Computed values

formula & symmetry & method & result \\
\hline
ScRhPdBi & F-43m & r2SCAN & density of states at the Fermi energy including spin-orbit interaction 0.59 per eV per atom \\
tetragonal Ca1 Ir2 Si2 & I4/mmm & r2SCAN & absorptive part ε$_{2}$ of the interband dielectric function averaged from 800 to 2500 nm 16 \\
monoclinic Au2 Cu5 Pt2 & C2/m & r2SCAN & average volume per atom 14 A^3/atom \\
monoclinic Br1 Gd1 S1 & P2$_{1}$/c & r²SCAN+rVV10 & average QTAIM atomic volume of Gd 16.9 Å³; average QTAIM atomic volume of S 28.0 Å³; average QTAIM atomic volume of Br 33.8 Å³ \\
tetragonal Co2 Pd1 Rh1 & P4/mmm & r2SCAN & Pd-site V$_{zz}$ 3.21 ×10²¹ V/m²; Pd-site field-gradient asymmetry parameter 0.00; magnitude of C$_{Q}$(Pd) 51.1 MHz; highest Pd NQR frequency 15.3 MHz \\
trigonal P2 Sc3 Se1 & P$\bar{3}$m1 & r2SCAN & real part of the dielectric constant at a wavelength of 633 nm 7.7; imaginary part of the dielectric function at 633 nm 6.9 \\
hexagonal Bi2 Ca2 In1 & P6$_{3}$/mmc & r²SCAN+rVV10 & hyperbolic window width 0.00 eV; absorptive part ε$_{2}$ of the interband dielectric function averaged from 800 to 2500 nm 18 \\
rhombohedral I8 Mg1 Na3 Tl3 & R$\bar{3}$m & r²SCAN+rVV10 & Mg–I nearest-neighbor distance 2.98 Å; Na–I nearest-neighbor distance 3.18 Å; Tl–I nearest-neighbor distance 3.46 Å \\
triclinic Cl2 Re3 S4 Tl1 & P$\bar{1}$ & r²SCAN+rVV10 & ΔH$_{f}$ -0.8 eV/atom \\
rhombohedral Rh8 Sr1 Y3 & R3m & r2SCAN & reflectance at 450 nm 57 %; reflectance at 550 nm 59 %; reflectance at 633 nm 72 %; reflectance at 650 nm 73 % \\
CaPtAl4 & Cmcm & r2SCAN & interband imaginary permittivity ε″ at 0.5 eV 62; interband imaginary permittivity ε″ at 0.75 eV 45; interband imaginary permittivity ε″ at 1 eV 36; interband imaginary permittivity ε″ at 1.25 eV 31; interband imaginary permittivity ε″ at 1.5 eV 26; interband imaginary permittivity ε″ at 2 eV 19 \\
monoclinic Ba2 Ca3 Sr1 Te6 & C2/m & r²SCAN+rVV10 shifted to the HSE06 gap & theoretical energy difference ΔE (absorption onset minus band gap) 0.77 eV; threshold energy for direct absorption of 10 per micrometer 3.12 eV; direct absorption coefficient at 589 nm 0.00 per μm; photovoltaic efficiency limit of a 0.5 μm film from direct optical transitions 4.6 % \\
K2NaCa2TiSi7O19(OH) & P-1 & r2SCAN & elastic constant C$_{11}$ 195 GPa; elastic constant C$_{12}$ 38.0 GPa; elastic constant C$_{13}$ 35.9 GPa; elastic constant C$_{22}$ 113 GPa; elastic constant C$_{23}$ 33.7 GPa; elastic constant C$_{33}$ 119 GPa \\
tetragonal Al2 Ir2 Mn1 Ni1 V2 & P$\bar{4}$m2 & r2SCAN & magnitude of C$_{Q}$(Mn) 5.72 MHz; highest Mn NQR frequency 1.72 MHz; Ni-site V$_{zz}$ -5.24 ×10²¹ V/m²; Ni-site field-gradient asymmetry parameter 0.00; magnitude of C$_{Q}$(Ni) 20.5 MHz; highest Ni NQR frequency 10.3 MHz \\
trigonal Ca2 Sr1 & P$\bar{3}$m1 & r2SCAN & magnetic polarization J 0.042 T; spin polarization at the Fermi level -8 % \\
orthorhombic As1 Co1 Cr1 & Pnma & r2SCAN & (ρλ)_max (worst transport axis) 45.3 ×10⁻¹⁶ Ω m²; spin polarization of the current 100 % \\
monoclinic Cs3 S6 Sr2 U1 & C2/m & r²SCAN+rVV10 & average volume per atom 31 A^3/atom \\
hexagonal B1 Co3 Ge1 Y1 & P6/mmm & r²SCAN+SOC & anisotropy constant K -0.044 MJ/m³; magnetocrystalline anisotropy energy -0.0068 meV per magnetic atom \\
tetragonal ordered Ba$_{0.5}$Sr$_{0.5}$AgO$_{2}$ & I4/mmm & r2SCAN & reflectance at 450 nm 14 %; reflectance at 550 nm 24 %; reflectance at 633 nm 43 %; reflectance at 650 nm 46 % \\
orthorhombic Ga3 Sc4 Sn1 & Imm2 & r2SCAN & hyperbolic window width 0.00 eV; absorptive part ε$_{2}$ of the interband dielectric function averaged from 800 to 2500 nm 25 \\
orthorhombic Ag2 Au3 Cu2 & Cmmm & r2SCAN & DOS at the Fermi level 0.27 per eV per atom \\
orthorhombic As3 Mn3 Ni1 Rh2 & Amm2 & r2SCAN & Ni–As nearest-neighbor distance 2.37 Å; Rh–As nearest-neighbor distance 2.46 Å; Mn–As nearest-neighbor distance 2.60 Å \\
PtAuAl4 & P4/mmm & r2SCAN & Drude plasma frequency 7.63 eV; RMS Fermi velocity 10.7 ×10⁵ m/s; product of resistivity and mean free path 9.43 ×10⁻¹⁶ Ω m²; minimum plasma frequency 7.38 eV; max. plasma freq. 7.75 eV; resistivity scaling figure of merit ρλ for the best axis 9.16 ×10⁻¹⁶ Ω m² \\
rhombohedral Mo2 Nb1 V2 & R$\bar{3}$m & r2SCAN & Nb-site V$_{zz}$ -1.34 ×10²¹ V/m²; Nb-site field-gradient asymmetry parameter 0.00; magnitude of C$_{Q}$(Nb) 10.4 MHz; highest Nb NQR frequency 1.73 MHz; V-site V$_{zz}$ 0.67 ×10²¹ V/m²; V-site field-gradient asymmetry parameter 0.00 \\